Simulation summary

* monoclinic NaNpWO4(SO4) [C2, #5]: r2SCAN minimum S–O interatomic distance 1.49 Å, minimum W–O interatomic distance 1.78 Å, minimum Np–O interatomic distance 2.39 Å, minimum Na–O interatomic distance 2.45 Å
* tetragonal ScIrIn5 [P4/mmm, #123]: r2SCAN minimum Ir–In interatomic distance 2.74 Å, shortest In–In bond length 3.00 Å, minimum Sc–In interatomic distance 3.14 Å
* Zr2InBi2 [P4/mbm]: r²SCAN+rVV10 minimum Zr–Bi interatomic distance 3.01 Å, minimum Zr–In interatomic distance 3.04 Å
* orthorhombic Ca2Cu5Zn5 [Pmmm, #47]: r2SCAN shortest Cu–Cu bond length 2.51 Å, minimum Cu–Zn interatomic distance 2.52 Å, minimum Ca–Cu interatomic distance 2.99 Å
* trigonal Rh2In2Sn [P-3m1, #164]: r2SCAN minimum Rh–Sn interatomic distance 2.69 Å, minimum Rh–In interatomic distance 2.76 Å
* CaAg2Al2 [I4/mmm]: r2SCAN minimum Ag–Al interatomic distance 2.61 Å, minimum Ca–Ag interatomic distance 3.29 Å
* rhombohedral Pb2SbAt [R-3m, #166]: r²SCAN+rVV10 minimum Pb–Sb interatomic distance 3.13 Å, minimum Pb–At interatomic distance 3.53 Å
* Ba2Pt6AlAs [R-3m]: r2SCAN minimum Pt–As interatomic distance 2.46 Å, minimum Pt–Al interatomic distance 2.52 Å, minimum Ba–Pt interatomic distance 3.29 Å